DFT results

Formula  Space group  System  Theory  Remark  Result
SnGe3Si3  Cm  Mn substituting for Si (site 5 of 6), 1 in 18  r2SCAN  doubtful: the moment doesn't fit the electron count, so bands are partly filled on this k-mesh  computed electronic gap between occupied and empty levels 0.000 eV
orthorhombic CuLa₂CsSe₄  Cmcm  Sb-on-Se substitution (next to 1 Cu), 1 in 16  HSE06  -  computed electronic gap between occupied and empty levels 0.712 eV; net μ_spin per cell 1 Bohr magnetons; largest single-site spin moment (m_max) 0.271 Bohr magnetons